{"formula": "gas-phase ion-pair dissociation e⁻ + VBr₂ → VBr⁺ + Br⁻ + e⁻", "xc": "PBE0-D3(BJ)//ωB97X-D3(BJ)", "remark": "not checked against measurements", "thermodynamic threshold (T = 0 K) [eV]": 8.24}
{"formula": "the gas-phase dissociative electron attachment e⁻ + MoH2F2 → MoHF2 + H⁻", "xc": "CCSD(T)//ωB97X-D3(BJ)", "remark": "not checked against measurements; a ground state's spin is unsure", "thermodynamic threshold (T = 0 K) [eV]": 1.84}
{"formula": "gas-phase dissociative electron attachment e⁻ + GaCl2(Me-amd) → GaCl2⁻ + Me-amd", "case": "Me-amd: N,N'-dimethylacetamidinato", "xc": "B2GP-PLYP-D3(BJ)//ωB97X-D3(BJ)", "remark": "not checked against measurements", "thermodynamic threshold (T = 0 K) [eV]": 1.31}
{"formula": "gas-phase dissociative ionization e⁻ + nBuOH → CH3CH2CH2CHOH + H⁺ + 2 e⁻", "case": "parent molecule: 1-butanol", "xc": "B2GP-PLYP-D3(BJ)//ωB97X-D3(BJ)", "remark": "this method's mean absolute error is over its lab check's limit", "thermodynamic threshold (T = 0 K) [eV]": 17.50}
{"formula": "gas-phase DEA reaction PI₃ + e⁻ → PI₂ + I⁻", "xc": "B2GP-PLYP-D3(BJ)//ωB97X-D3(BJ)", "remark": "not checked against measurements", "thermodynamic threshold (T = 0 K) [eV]": -1.05}
{"formula": "the gas-phase dissociative electron attachment e⁻ + GeMe(SiH3) → GeMe + SiH3⁻", "xc": "B2GP-PLYP-D3(BJ)//ωB97X-D3(BJ)", "remark": "not checked against measurements", "thermodynamic threshold (T = 0 K) [eV]": 1.15}
{"formula": "the gas-phase ion-pair formation e⁻ + TaF5(NHMe2) → TaF5⁻ + HNMe2⁺ + e⁻", "xc": "ωB97M-V//ωB97X-D3(BJ)", "remark": "not checked against measurements", "thermodynamic threshold (T = 0 K) [eV]": 8.54}
{"formula": "Cl atom elimination from LaCl₂(SH) upon gas-phase electron capture to leave the LaCl(SH)⁻ anion", "xc": "PBE0-D3(BJ)//ωB97X-D3(BJ)", "remark": "not checked against measurements", "thermodynamic threshold (T = 0 K) [eV]": 4.06}